HfN (space group No. 225), cadmium interstitial migration by r2SCAN => Bader charge of Cd (in the lowest state) -0.92 e, magnetic moment of Cd (in the lowest state) 0 μB, relaxation volume (in the lowest state) 29.5 Å³, shortest Cd-N distance (in the lowest state) 2.03 Å, shortest Cd-Hf distance (in the lowest state) 2.46 Å
zinc-blende CdTe (space group No. 216), complex formed by phosphorus substituting for tellurium and a hydrogen interstitial defect, charge 0, atom: Cd with 1 P at 2.54 Å and 3 Te at 2.87 Å, 2.5 Å from the defect by r2SCAN => Bader charge of Cd (ground state) 0.61 e, change in the Bader charge of Cd (from the perfect crystal) 0.01 e